At the r2SCAN+U shifted to the HSE06 gap level, Zn3Co3(AsO4)4 in P2_1/c shows a refractive index extrapolated to infinite wavelength of 1.83, a high-frequency dielectric constant ε∞ of 3.37, a refractive index at 589 nm of 1.87, a static electronic birefringence of 0.040, an optical birefringence at 589 nm of 0.043 and a νd of 35. According to r2SCAN meta-GGA, CaAsS3 in P2_1/c has an As–S nearest-neighbor distance of 2.15 Å and a Ca–S nearest-neighbor distance of 2.90 Å. According to r2SCAN meta-GGA, KAg(SO4)2 in P-1 has an EFG tensor eigenvalue Vzz for K of -2.04 ×10²¹ V/m², an EFG asymmetry parameter η at the K site of 0.39, an absolute value of the nuclear quadrupole coupling constant of potassium of 2.98 MHz, a highest nuclear quadrupole resonance frequency of potassium of 1.53 MHz, an EFG tensor eigenvalue Vzz for Ag of -8.68 ×10²¹ V/m² and an EFG asymmetry parameter η at the Ag site of 0.05. According to r2SCAN meta-GGA, ScMg2CSb in P4/mmm has a Sc 3d electron count per atom (filled states) of 1.9, a mean energy of the filled scandium 3d states measured from the Fermi level of -2.67 eV, a C 2p electron count per atom (filled states) of 4.1, a mean energy of the filled carbon 2p states measured from the Fermi level of -2.23 eV, a Sb 5s electron count per atom (filled states) of 1.7 and a mean energy of the filled antimony 5s states measured from the Fermi level of -9.73 eV. At the r2SCAN meta-GGA level, Zr6Ni16Si7 in Fm-3m shows an unscreened plasma energy of the conduction electrons of 1.98 eV, a solar absorptance of an opaque sample of 43 %, a visible light transmittance of a 10 nm film of 21 % and an avg. Im ε_inter for λ from 800 to 2500 nm of 41. At the r2SCAN+rVV10 level, TlErSe2 in R-3m shows a K0 of 48 GPa. According to r2SCAN meta-GGA, DyYCu2O2Se2 in P4mm has an average electron effective mass of 0.29 mₑ. At the r2SCAN meta-GGA level, CoIr2Pd in R-3m shows a ⟨q_Bader⟩(Co) of 0.47 e, a ⟨q_Bader⟩(Ir) of -0.25 e and a ⟨q_Bader⟩(Pd) of 0.03 e. According to r2SCAN meta-GGA, Li3LaCe2S6 in C2/m has a Li–S nearest-neighbor distance of 2.76 Å, a Ce–S nearest-neighbor distance of 2.85 Å and a La–S nearest-neighbor distance of 2.88 Å. According to r2SCAN+rVV10, K3Bi3USe8 in R-3m has a mean Bader atomic volume of potassium of 22.1 Å^3, a mean Bader atomic volume of bismuth of 23.8 Å^3, a mean Bader atomic volume of uranium of 21.0 Å^3 and a mean Bader atomic volume of selenium of 38.3 Å^3. According to r2SCAN meta-GGA, Ba2PO3N in Pnma has an average electron effective mass of 1.60 mₑ. At the r2SCAN+U level, Cd2NiTeO6 in P21/c shows a Cd 4d electron count per atom (filled states) of 9.9, a DOS-weighted average of E − E_VBM over occupied Cd 4d states of -6.37 eV, a Ni 3d electron count per atom (filled states) of 8.2, a DOS-weighted average of E − E_VBM over occupied Ni 3d states of -2.60 eV, a Te 5s electron count per atom (filled states) of 0.7 and a DOS-weighted average of E − E_VBM over occupied Te 5s states of -9.70 eV. According to r2SCAN meta-GGA, La2Ni3IrGe4 in P-4m2 has a volume dependence of the magnetic moment, ∂ln m/∂ln V of 2.53 and an inverse volume compressibility of 128 GPa. According to r2SCAN+U, TlPbFeF6 in P3 has a net spin moment of 0.0 μ_B/atom. According to r2SCAN meta-GGA, Ag7Au2Al2 in C2/m has a volume-normalised absorption cross-section of a small spherical particle in water over 400–700 nm of 20 μm²/μm³ and a volume-normalised absorption cross-section of a small spherical particle in water over 700–1350 nm of 3.3 μm²/μm³. According to r2SCAN+rVV10, (NH4)2C8O4F4 in C2/m has a formation energy from the elements of -0.8 eV/atom. According to r2SCAN meta-GGA, RhHf3S6 in R-3 has an elastic constant C11 of 150 GPa, an elastic constant C12 of 35.3 GPa, an elastic constant C13 of 38.7 GPa, an elastic constant C33 of 116 GPa, an elastic constant C44 of 38.3 GPa and an elastic constant C14 of -0.4 GPa. According to r2SCAN+rVV10, CsKCd2As2 in P4mm has a mean Bader atomic volume of cesium of 39.6 Å^3, a mean Bader atomic volume of potassium of 23.5 Å^3, a mean Bader atomic volume of cadmium of 21.0 Å^3 and a mean Bader atomic volume of arsenic of 36.0 Å^3. According to r2SCAN meta-GGA, ScCo8 in I4/mmm has a smallest cobalt–cobalt separation d_min of 2.36 Å and a Sc–Co nearest-neighbor distance of 2.64 Å. At the r2SCAN meta-GGA level, SrTe2O5 in P2_1/c shows a calculated minimum direct band gap of 4.04 eV and a calculated energy gap including spin-orbit interaction of 4.03 eV. According to r2SCAN+rVV10, TiGeTe4 in Cmc2_1 has an electron effective mass m* (in-plane) of 0.54 mₑ, an n-type DOS effective mass of 1.1 mₑ, a Nc at 300 K of 2.9e+19 per cm³, an energy difference between the first and second conduction bands of 0.00 eV, an effective mass of holes of 0.60 mₑ and a hole effective mass parallel to the layers of 0.53 mₑ. At the r2SCAN+U level, Ca2MgMn2O8·2H2O in P-1 shows an average electron effective mass of 3.90 mₑ. According to r2SCAN meta-GGA, BiFeSe in Pbca has a maximum spin moment within an atomic sphere of 2.94 Bohr magnetons, an average spin splitting within 1 eV below the valence band maximum of 0.029 eV, a mean spin-splitting energy over the first 1 eV of the unoccupied bands of 0.030 eV and an energy of the lowest competing magnetic order relative to the lowest altermagnetic order of 19 meV per magnetic atom. According to r2SCAN+rVV10, C14H10CdN6Zn in Cccm has a me* along b of 5.5 mₑ, an electron effective mass along c of 8.2 mₑ and an electron effective mass along [100] of 12 mₑ. At the r2SCAN+U+rVV10 level, BaAgCu2Cl6 in P-1 shows a density of states at the Fermi level of 0.42 per eV per atom. At the r2SCAN meta-GGA level, Fe3Pt5 in C2/c shows a Fermi-level DOS projected onto Fe 3d orbitals (per eV per Fe atom) of 0.58 and a Fermi-level DOS projected onto Pt 5d orbitals (per eV per Pt atom) of 0.30. According to r2SCAN meta-GGA, Ti2GaSi3 in Amm2 has a smallest silicon–silicon separation d_min of 2.41 Å, a Ga–Si nearest-neighbor distance of 2.53 Å and a Ti–Si nearest-neighbor distance of 2.59 Å. According to r2SCAN meta-GGA, YSc3Pd8Sn4 in R-3m has a formation energy from the elements of -0.9 eV/atom. At the r2SCAN meta-GGA level, Co5Ni3 in I-4m2 shows an interband part of Im ε(ω) at a photon energy of 0.5 eV of 74, an interband part of Im ε(ω) at a photon energy of 0.75 eV of 48, an interband part of Im ε(ω) at a photon energy of 1 eV of 37, an interband part of Im ε(ω) at a photon energy of 1.25 eV of 28, an interband part of Im ε(ω) at a photon energy of 1.5 eV of 25 and an interband part of Im ε(ω) at a photon energy of 2 eV of 19. According to r2SCAN meta-GGA, TaNb6Zn in Pm-3 has a calculated energy gap including spin-orbit interaction of 0.00 eV. According to r2SCAN+U, Rb2U3NbO12 in C2/m has an absolute value of the nuclear quadrupole coupling constant of niobium of 20.0 MHz and a highest nuclear quadrupole resonance frequency of niobium of 3.33 MHz. At the r2SCAN meta-GGA level, rhombohedral ScF3 in R-3c shows a Sc 3d electron count per atom (filled states) of 1.0, a DOS-weighted average of E − E_VBM over occupied Sc 3d states of -1.98 eV, a F 2p electron count per atom (filled states) of 5.6 and a DOS-weighted average of E − E_VBM over occupied F 2p states of -1.23 eV.